- 4H-silicon carbide, titanium at the silicon position ($\mathrm{Ti_{Si}}$), 4H, Si(k) site, neutral charge state, defect concentration 1×10²⁰ cm⁻³: PBEsol (partly with r2SCAN force constants) + T-matrix and Boltzmann transport (remark: the same calculation in r2SCAN missed its lab check; from a small supercell, whose images affect the defect strongly) average phonon-defect scattering rate at 2 THz 0.27 ns⁻¹, average phonon-defect scattering rate at 3 THz 1.6 ns⁻¹, average phonon-defect scattering rate at 4 THz 7.2 ns⁻¹, average phonon-defect scattering rate at 6 THz 170 ns⁻¹, average phonon-defect scattering rate at 8 THz 98 ns⁻¹, average phonon-defect scattering rate at 12 THz 54 ns⁻¹
- corundum-type gallium oxide, iron in an interstitial position ($\mathrm{Fe_{i}}$), defect charge +2, spin moment 4 μ$_B$, concentration 1·10²⁰ cm⁻³, neglecting scattering by free electrons and holes: r2SCAN + T-matrix and Boltzmann transport (remark: this method missed its lab check on dopants that give free carriers; the defect's scattering is probably a little low; leaves out scattering by the defect's spin or reorientation) average phonon-defect scattering rate at 1.5 THz 6.8 ns⁻¹, average phonon-defect scattering rate at 2 THz 27 ns⁻¹, average phonon-defect scattering rate at 3 THz 200 ns⁻¹, average phonon-defect scattering rate at 4 THz 150 ns⁻¹, average phonon-defect scattering rate at 6 THz 150 ns⁻¹, average phonon-defect scattering rate at 8 THz 200 ns⁻¹